Calculated properties

hydrogen-terminated Si(001) 2×1 surface, band of the twist of SiH2 bonded to two Si (one mode per cell) at the reacting site before the step H* + H* → H2(g) (with both atoms from the first of two neighbouring top atoms that aren't dimerised (SiH-H and GeH-H); each site atom also has an outer H), cell covering 2.4 square nanometres
functional: r2SCAN+rVV10
remark: not checked against measurements; this method's intensities are noisy on Si and Ge, and weak ones by twofold or more
infrared intensity per cell for polarization perpendicular to the surface: 0.4 km/mol

hydroxylated (101) face of α-cristobalite SiO2 with 4.9 OH nm⁻² present as single silanols, band of the C-C stretch of CH bonded to two C and Ru (the higher in wavenumber of 2 such; 2 modes per cell) at the reacting site after the step O-H* + RuCp2 → O-Ru(C5H5)* + CpH, cell covering 1.6 square nanometres
functional: r2SCAN+rVV10
remark: not checked against measurements; the product may have lower forms
infrared intensity per cell for polarization perpendicular to the surface: 0.6 km/mol